According to r2SCAN meta-GGA, SnZnCs2 [P3_121] has a ΔEf of -0.21 eV atom⁻¹.
At the r2SCAN meta-GGA level, Co2Si [I4/mcm] shows a maximum local magnetic moment of 1.28 μB, a volume magnetization μ0M of 0.00 T, a magnitude of the spin polarisation of the Fermi-level density of states of 0.00 % and an E(lowest non-FM order) − E(FM) of -19.4 meV per magnetic atom.
At the G0W0 for the filled bands (from r2SCAN, with r2SCAN's spin-orbit coupling) level, Ag2SrS2 [I4_1/amd] shows a theoretical Eg^QP (G₀W₀) of 3.18 eV, a width of the uppermost valence-band manifold from G0W0 of 5.10 eV and a theoretical difference between the band gap and the upper valence bandwidth, Eg − Wv (G0W0) of -1.93 eV.
At the r2SCAN+U+rVV10 level, FeSeF7 [P2_1] shows a volume of 15.3 Å³/atom.
At the r2SCAN meta-GGA level, Mg2SrO3 [Pmmn] shows a volume of 12.7 Å³/atom.
At the r2SCAN meta-GGA level, K2NiF4-type RuBa2O4 [I4/mmm] (remark: the magnetic order is undecided) shows a total magnetic moment per atom of 0.29 Bohr magnetons per atom.
At the UppASD on a fit to orders in HSE06 level, NiLa2O4 [P4_2/ncm] shows an AFM transition temperature T_N (as used in spin dynamics) of 349 K, a highest magnon frequency at 300 K of 23.1 THz and a highest-energy magnon linewidth at 300 K of 3.9 THz.
At the r2SCAN meta-GGA level, WV8Ge [R-3m] (spin polarization neglected) shows a shear modulus of elasticity of 54.3 GPa and an elastic modulus of 150 GPa.
According to r2SCAN+rVV10, AlY3Sb4 [Amm2] has a theoretical band gap of 0.00 eV.
At the r2SCAN+rVV10 level, TiCoLa2S5 [P2_1/c] shows a total magnetic moment per atom of 0.00 Bohr magnetons per atom.
At the r2SCAN meta-GGA level, ScNi2Al2Si [P6/mmm] shows a volume of 14.2 Å³/atom.
According to r2SCAN+U, Au2Mn2O5 [C2/m] has a volume of 11.8 Å³/atom.
At the r2SCAN meta-GGA level, InCr2Si [P-1] shows a volume of 15.8 Å³/atom.
At the r2SCAN+rVV10 level, Ag2S2O5 [Imm2] shows a theoretical minimum direct band gap of 2.43 eV.
At the GGA-PBEsol level, MnNa2N2 [Ibam] shows a volume of 12.6 Å³/atom.
At the r2SCAN meta-GGA level, Cd2Ru2O7 [Fd-3m] shows an E(lowest non-FM order) − E(FM) of -129 meV per magnetic atom.